{"compound": "CeCoGe3", "space_group": "I4mm", "system": "+1% uniaxial strain along [100]", "method": "HSE", "calculated band gap [eV]": 0.00, "experiment": "unstrained CeCoGe3 (BaNiSn3 type, I4mm): band gap 0 eV (a metal, no gap)"}